{"compound": "reaction HCOOH* → HCO* + OH* on Ru(0001) precovered with 1.3 (EtCp) per nm²", "system": "cell cross-section 1.59 nm^2", "method": "RPBE//rev-vdW-DF2", "remark": "an adsorbed state may be short-lived", "reverse reaction barrier with respect to separately adsorbed products [eV]": 0.64}
{"compound": "amorphous InGaZnO4 of low density (4.75 g/cm³)", "system": "6 O atoms (those within 4 Å of the defect) at interstitial H (charge -1; as H on metal; nearest metals Ga at 1.5 Å, Ga at 3.2 Å and In at 4.0 Å)", "method": "DFT (r2SCAN)", "remark": "not checked against measurements; a learned potential made the glass; usually not the lowest form at this charge; without the cell's charged background, about 0.2 eV higher per unit of positive charge", "average O 1s XPS binding-energy shift (initial-state approximation, referenced to the same atoms without the defect) [eV]": 0.15}
{"compound": "Mg2BaLi2Ge2", "space_group": "R-3m", "system": "relaxed using the r2SCAN functional", "method": "hybrid DFT (HSE06)", "remark": "its Fermi surface is small, so slight doping could change this greatly", "specific Sharvin conductance, (0001) plane [×10¹⁵ S/m²]": 0.00986, "specific Sharvin conductance, (10-10) plane [×10¹⁵ S/m²]": 0.0103, "specific Sharvin conductance, (11-20) plane [×10¹⁵ S/m²]": 0.0103, "specific Sharvin conductance, (10-11) plane [×10¹⁵ S/m²]": 0.0103}
{"compound": "baddeleyite-type hafnia", "system": "lithium replacing hafnium, most stable configuration of each charge state", "method": "hybrid DFT (HSE06)", "remark": "not checked against measurements", "formation energy change ΔE_form at the VBM for defect charge -1 and a -1.5% hydrostatic change in cell volume [meV]": 41, "formation energy change ΔE_form at the VBM for defect charge -1 and a +1.5% hydrostatic change in cell volume [meV]": -7, "E_form(ε_biax = -2%) − E_form(ε_biax = 0), (001) plane, q = -1, EF = EV [meV]": 10, "E_form(ε_biax = +2%) − E_form(ε_biax = 0), (001) plane, q = -1, EF = EV [meV]": -119, "formation energy relative to the unstrained crystal at -1% strain under [100] uniaxial stress, charge -1, Fermi energy at the valence band edge [meV]": 83, "formation energy relative to the unstrained crystal at +1% strain under [100] uniaxial stress, charge -1, Fermi energy at the valence band edge [meV]": -82}
{"compound": "amorphous SiO2 slab terminated with OH at an areal density of 4.1 nm⁻²", "system": "etch step (*O)Si(OH)3 + H2O(g) → *OH + Si(OH)4(g) (H2O breaking the last Si-O back bond; once the site has reacted with 2 H2O), at the silicon atom originally bound to oxygen at 1.62, 1.63, 1.63 and 1.63 Å, with the 1.63 Å bond being cleaved, 1.45 nm² slab model", "method": "HSE06-D3(BJ)//r²SCAN+rVV10", "remark": "r2SCAN+rVV10 missed its lab check on barriers; a higher saddle may lie on the way; one patch of a glass that a learned potential made; one site of one small amorphous model; the surface is metastable, as it has a lower form", "E(TS) − E(adsorbed reactants) [eV]": 1.68, "ETS (relative to separated reactants) [eV]": 1.02, "E(TS) − E(adsorbed products) [eV]": 1.03}
{"compound": "substitutional C_O in the a-SiO2-based stack between W(110) electrodes, O excess 1.8 nm⁻²", "system": "distance to the outermost electrode plane 1.2 Å, interface 1, neighbours: 1 Si, 2 W, sheet density 8.8×10¹³ cm⁻²", "method": "DFT (PBEsol)", "remark": "one site in one model; only its sign was checked against measurements", "Δφbn (positive if EWF rises) [eV]": 0.07}
{"compound": "rhodium monoboride", "space_group": "P63/mmc", "method": "RPBE + Boltzmann transport", "remark": "the same calculation in r2SCAN missed its lab check", "phonon-limited electron mean free path at 295 K along the a axis, calculated as ρλ divided by the phonon-limited resistivity [nm]": 23.8, "electron mean free path in the c direction at 295 K, as the ρλ product over the electron-phonon resistivity [nm]": 21.2, "current-weighted average electronic mean free path in the a direction at 295 K [nm]": 25.1, "electron mean free path along [001], weighted by contribution to the current, at 295 K [nm]": 22.0}
{"compound": "non-crystalline In–Ga–Zn oxide with [In]:[Ga]:[Zn] = 2:1:1", "system": "Zn atom (bonded to 4 O at 1.87 to 2.04 Å), melt-quench model no. 6, without defects", "method": "HSE06 on r²SCAN geometries", "remark": "such values missed their lab check; a learned potential made the glass; the sign means little, as η is near 1", "C_Q(⁶⁷Zn) [MHz]": -18.3}